| Formula | Symmetry | Case | Functional | Remark | Formation energy [eV] |
|---|---|---|---|---|---|
| NaBaZrNbO6 | F-43m | neutral O interstitial, 30-atom cell, from the pure elements | DFT-PBEsol | - | 2.9 |
| orthorhombic Pd₁₄ZnAs | Amm2, orthorhombic | neutral Zn on the Pd site (ZnPd) (site 1 of 7), 32-atom cell, chemical potentials of the pure elements | DFT-HSE06 | doubtful: it includes the strain energy of another functional's geometry | -1.8 |
| triclinic Sr₂SbSnAs | P-1, triclinic | neutral Sb monovacancy (VSb), 30-atom cell, chemical potentials of the pure elements | DFT-PBEsol | - | 1.4 |
| Ti2Sn2S5Se3 | Cm | neutral S vacancy (site 3 of 4), 24-atom cell, from the pure elements | DFT-PBEsol | - | 0.9 |
| Zn6SeTe5 | Pm | neutral Zn vacancy (site 1 of 6), 24-atom cell, from the pure elements | DFT-r2SCAN | - | 2.7 |
| hexagonal Hf₄C₃Ge | P6₃/mmc, hexagonal | neutral C monovacancy (VC) (site 1 of 2), 48-atom cell, chemical potentials of the pure elements | DFT-PBEsol | doubtful | 2.1 |
| trigonal WSi₂C₃ | P3m1, trigonal | neutral C monovacancy (VC) (next to 4 Si), 24-atom cell, chemical potentials of the pure elements | DFT-HSE06 | doubtful: it includes the strain energy of another functional's geometry | 2.1 |
| monoclinic Cs₂CaCd₂S₄ | C2/m, monoclinic | neutral Cu interstitial (Cuᵢ), 36-atom cell, chemical potentials of the pure elements | DFT (LDA) | doubtful: it includes the strain energy of another functional's geometry | 1.6 |